Computed values

Within r²SCAN+rVV10, the band of the O-H stretch of hydrogen-bonded OH bonded to two Al and Zn (the lower in wavenumber of 2 such; one mode per cell) at the reacting site after the step O-SiMe3* + ZnEt2 → O-ZnEt* + SiMe3Et (earlier: SiMe3(NMe2) binds at O-H and loses NMe2 as HNMe2) on hydroxylated α-Al2O3(0001) surface with 15.3 bridging OH groups per nm² (cell area 1.4 nm²) (remark: such values missed their lab check in r2SCAN+rVV10; the product may have lower forms) is found to have a harmonic wavenumber of 3518 cm-1 and a harmonic frequency with H replaced by D of 2561 cm-1.
Within binary-encounter-Bethe (BEB) theory on G0W0 levels//ωB97X-D3(BJ), gaseous AlHEt2 (name: diethylhydridoaluminium) (remark: not checked against measurements) is found to have an incident electron energy at maximum ionization cross section of 67 eV.
CHCN* → CH* + CN* on Co/Si-terminated CoSi2(110) was studied in RPBE//rev-vdW-DF2 (remark: the barrier may be too low, as DFT didn't follow the whole path), where its transition-state energy relative to the adsorbed reactant equals 1.20 eV.
Within LAK on r²SCAN geometries, an O atom (bonded to 1 In and 3 Zn; 2.99 Å from the defect) at interstitial H (charge -1; as H on metal; nearest metals Zn at 1.7 Å, In at 2.0 Å, Zn at 2.7 Å, In at 2.8 Å and Zn at 2.9 Å) in In-Zn-O in the amorphous phase (In:Zn at. ratio 1:2) (remark: such values missed their lab check; a learned potential made the glass; usually not the lowest form at this charge; includes a lasting rearrangement of the glass) is found to have a C_Q(¹⁷O) of -2.34 MHz.
The Os_Al defect in wurtzite aluminium nitride in P6_3mc, #186 (charge -2, spin 3/2, about C3v symmetry, nucleus: Al with 4 N at 1.82 to 1.93 Å, 2.84 Å from the atom with the most spin, mean of 3 alike) was studied in PBEsol on HSE06 geometries (remark: the isotropic part lacks core polarization), where its ²⁷Al Fermi contact coupling A_iso equals 5.12 MHz and its axial part b of the aluminum-27 hyperfine interaction (A∥ = A_iso + 2b) equals 0.59 MHz.
Within TASK, an O vacancy with added 2 H near the interface of amorphous HfO2 on monolayer WS2 (1.1 Å into the amorphous HfO2 from interface 1) (remark: one site in one model; one charge is only metastable; the same calculation in HSE06 missed its lab check) is found to have a trap level E_t(+2/+1) measured from E_V of the WS2 monolayer of 3.58 eV and a trap level E_t(+2/0) measured from E_V of the WS2 monolayer of 2.27 eV.
One Kr atom in glassy Al2SiO5 (at one cell's bottleneck, in a ring of 3 Al, 3 Si and 6 O atoms, centred 2.19 Å from the nearest atom of the undisturbed glass, closest contact Kr to O 2.56 Å) was studied in r²SCAN+rVV10 (remark: not checked against measurements; a learned potential made the glass; bonds of the glass change), where its E_TS − E_gas for permeation (TS: highest point of the easiest path through the glass, gas: free-gas reference state) equals 3.57 eV and its permeation-barrier zero-point correction ΔE_ZPE equals 0.03 eV.
Within HISS, N on O's site near the interface of amorphous HfO2 on amorphous In3GaZn2O8 (2.6 Å into the amorphous In3GaZn2O8 from interface 1, at a site bonded to 3 In + 1 Zn) (remark: one site in one model; shallow levels aren't counted; includes a wider rearrangement of the stack; a more oxidized form may be more stable; its depth differs with its charge) is found to have an equilibrium charge state for E_F = E_VBM of a-In3GaZn2O8 of 5 e and an equilibrium charge state at E_F = E_C in a-In3GaZn2O8 of -1 e.
Within ωB97M-V/SMD//B3LYP-D4, the wet-etch step in which aqueous OH⁻ breaks the Al-N bond of the AlN cluster model AlCl2(H2O)-NHAl(OH)2(H2O) (hydrolysis in 1 M etchant with 3 extra explicit solvent waters) (remark: this method missed its lab check; includes the metal's uptake of water; the metal may hold too few waters; forms with a further bridge, which can be much lower, were left out) is found to have an electronic energy of the reactant complex relative to the isolated reactants of -154.2 kJ mol⁻¹, a transition-state electronic energy for Al–N bond cleavage relative to separated reactants of -97.8 kJ mol⁻¹ and an electronic energy change from the isolated reactants to the product complex of -196.7 kJ mol⁻¹.
the pre-reactive complex of (CH3)2NNH2 and Cu(acac)2 on the gas-phase protolysis path eliminating acacH to give Cu(CH3N(CH3)NH)(acac) (doublet; Hacac: acetylacetone (enol), acac: acetylacetonate) was studied in PW6B95-D3(BJ)//ωB97X-D3(BJ) (remark: not checked against measurements), where its H − H(separated reactants) at 298 K equals -52.6 kJ mol⁻¹.
Within PBEsol (partly with r²SCAN force constants) + T-matrix and Boltzmann transport, Mo on Si's site in 4H-SiC in P63mc (4H polytype, quasi-cubic (k) Si site, charge +1, 1 unpaired electron, no free-carrier scattering, averaged over directions) (remark: the same calculation in r2SCAN missed its lab check on dopants that give free carriers; the defect's scattering is probably a little low; leaves out scattering by the defect's spin or reorientation; rough, as its electronic state depends on the k-points; the force constants are rough; sensitive to a small gap between the defect's levels) is found to have a κ_ph (T = 300 K, n_def = 1 × 10¹⁷ cm⁻³) of 421 W/(m K), a lattice thermal conductivity κ_L (300 K, 1e18 defects/cm³) of 389 W/(m K), a phonon contribution to the thermal conductivity at 300 K with 1 × 10¹⁹ defects per cm³ of 286 W/(m K) and a phonon thermal conductivity at 300 K and a defect density of 1 × 10²⁰ cm⁻³ of 147 W/(m K).
The B_In defect in ZnInGaO4 (IGZO) in R3m, #160 (charge state +3, 1 unpaired e⁻, B relaxed off-site, ordered model) was studied in r²SCAN + T-matrix (remark: not checked against measurements; the defect's scattering is probably a little low; a charged defect's resonance can depend on the cell's size; leaves out scattering by the defect's spin or reorientation; the real, disordered material conducts heat much less well), where its lowest phonon scattering resonance frequency (sharp or broad) from phase-shift analysis equals 2.1 THz.
Within HSE06 on r²SCAN geometries, InP (F-43m) with a substitutional calcium concentration of 1.2×10²¹ cm⁻³ (6.25% of the indium sublattice) (neutral dopant repeated periodically, cell clamped at the dopant-free r2SCAN+rVV10 lattice, SO coupling ignored) (remark: not checked against measurements) is found to have a Fermi velocity relative to that of the undoped band, corrected for supercell zone folding of 0.77, an unfolded spectral weight at the Fermi wave vector k_F of 82 %, a Ca-projected weight of the band at E_F of 3.1 % and a host band weight on the substitution site before doping (at the Fermi surface) of 1.6 %.
Within r²SCAN+rVV10, the band of the O-C stretch of CH3 bonded to O (mixed with the Si-O stretch of O bonded to Hf and Si; the 3rd highest in wavenumber of 3 such; 2 modes per cell) at the reacting site before the step O-H* + O-Hf(OMe)3* → (O)2Hf(OMe)2* + MeOH (earlier: Hf(OMe)4 monomer binds at O-H and loses OMe as MeOH) on a-SiO2 surface at a coverage of 4.1 OH/nm² (cell area 1.5 nm²) (remark: such values missed their lab check in r2SCAN+rVV10; one small patch, and a learned potential made the glass) is found to have a mean harmonic wavenumber weighted by IR intensity of 1037 cm-1 and a harmonic frequency with H replaced by D of 1029 cm-1.
The band of the Ge-H stretch of GeH bonded to Ge and two Si (one mode per cell) at the reacting site before the step Br* + H* → HBr(g) (at two bonded surface atoms (Ge-Br and Ge-H)) on otherwise H-terminated Si(110) (cell area 1.3 nm²) was studied in DFT-PBEsol (remark: not checked against measurements; rough, from few k-points), where its I_IR per cell (in-plane, x + y) equals 130 km/mol.
Within DFT-r2SCAN, ZrO2 (zirconium(IV) oxide) in Pca2_1, #29 (polar orthorhombic, axes b < c < a, shear on the (001) plane along [010], other stress components relaxed) (remark: this method missed its lab check) is found to have a ratio of ideal shear strength to shear modulus of 0.086.
Within binary-encounter-Bethe (BEB) theory on G0W0 levels//ωB97X-D3(BJ), gaseous SF3 (name: sulfur trifluoride) (remark: not checked against measurements) is found to have a Maxwellian electron-impact ionization rate coefficient at T_e = 2 eV of 3.3e-17 m³/s, a Maxwellian electron-impact ionization rate coefficient at T_e = 3 eV of 4.2e-16 m³/s, a Maxwellian electron-impact ionization rate coefficient at T_e = 5 eV of 4e-15 m³/s and a Maxwellian electron-impact ionization rate coefficient at T_e = 10 eV of 2.9e-14 m³/s.
Within G0W0@ωB97X-D3(BJ)//ωB97X-D3(BJ), gaseous Ni(CO)2(py) (name: dicarbonyl(pyridine)nickel) (remark: not checked against measurements) is found to have an IE of occupied level 13, numbered from the top with degenerate levels merged of 15.3 eV, an IE of occupied level 14, numbered from the top with degenerate levels merged of 15.6 eV, an IE of occupied level 15, numbered from the top with degenerate levels merged of 16.9 eV, an IE of occupied level 16, numbered from the top with degenerate levels merged of 16.9 eV, an IE of occupied level 17, numbered from the top with degenerate levels merged of 17.9 eV and an IE of occupied level 18, numbered from the top with degenerate levels merged of 18.1 eV.
The Hf_Si–Mg_Si pair in β-trisilicon tetranitride (charge -2, atom: Hf with 5 N at 1.89 to 2.70 Å, part of the defect) was studied in r²SCAN ΔSCF (remark: such values missed their lab check, which had only other elements; the frozen core may make Hf's shifts 10 to 20% too large), where its Hf 4f core-level shift with respect to Hf_Si in the 0 charge state equals -1.48 eV, its Hf 4f BE shift due to initial-state effects, relative to the Hf-on-Si defect at q = 0 equals -1.49 eV and its Hf 4f XPS shift due to final-state effects (referenced to hafnium substituting for silicon in the 0 charge state) equals 0.01 eV.
Within LAK on r²SCAN geometries, a hydroxyl's H at interstitial H (charge +1) in amorphous In-Ga oxide (In:Ga = 1:1) (remark: such values missed their lab check, which had only other elements; a learned potential made the glass; some sites include a lasting rearrangement of the glass) is found to have a size of the quadrupole coupling C_Q of ²H, mean over the 5 sites where its O is bonded to 3 In of 0.232 MHz and an absolute ²H quadrupole coupling constant C_Q, averaged over the 9 sites where the attached O is coordinated by 1 In and 1 Ga of 0.211 MHz.
An ordered monolayer of the phosphonic acid C10H6F17O3P (R-PO(OH)2 → RPO3H* + H*, R = 1H,1H,2H,2H-perfluorodecyl, H* on a surface anion) on bare rutile SnO2(110) was studied in optB88-vdW on rev-vdW-DF2 geometries (remark: not checked against measurements; sensitive to the slab's thickness; a small difference, which magnifies errors; at one density or more, protons moved, so the layer isn't quite the equation's product), where its ΔE_rxn per additional molecule for a coverage change from 1.86 to 2.33 nm⁻² (exothermic if negative) equals -5.1 eV.
The Ta_i defect in InAlP2 in P-4m2, #115 (μ_i = μ_i(pure element) for every species) was studied in DFT-HSE06 (remark: a lower state may be missing; a hybrid suits this metal reservoir poorly; not checked against measurements), where its defect formation enthalpy with the Fermi energy at midgap equals 3.79 eV, its favored charge state for the Fermi level at the gap center equals 2 e, its E_f(q = +4, E_F = E_VBM) equals 0.97 eV, its E_f(q = +2, E_F = E_VBM) equals 1.52 eV, its E_f(q = +1, E_F = E_VBM) equals 2.67 eV and its E_f(q = 0, E_F = E_VBM) equals 4.41 eV.
An F atom (bonded to S; F-S 1.57 Å; one of 2 alike) of intact adsorbed SF4 on (111) surface of iridium with 25% of its fcc hollows occupied by oxygen in a 2×2 superstructure (adsorption density 0.98 nm⁻²) was studied in r²SCAN ΔSCF on r²SCAN+rVV10 geometries (remark: its lab check passed, but had no case like this; at best metastable, as a reacted form is lower), where its F 1s core-level binding energy relative to E_F (calibrated against one experimental peak) equals 686.24 eV.
Within r²SCAN+rVV10, a slab model of the monoclinic Hf0.5Zr0.5O2 (110) surface (P21/c, free-standing, 8 cation layers) (layered Hf/Zr ordering, 3 adsorbed HCl per face, 38 Å² surface cell) (remark: not checked against measurements) is found to have a surface stress f along the 5.27 Å cell axis (f > 0 for tension) of -1.47 N/m, a surface stress σ_s perpendicular to the 5.27 Å cell vector (negative if compressive) of -2.17 N/m and an absolute shear surface stress along the 5.27 Å lattice vector of 0.79 N/m.